Calculated properties

orthorhombic Co5Ir (Pmmn, #59)
functional: r²SCAN
Bader partial charge averaged over Co sites: 0.17 e
Bader partial charge averaged over Ir sites: -0.85 e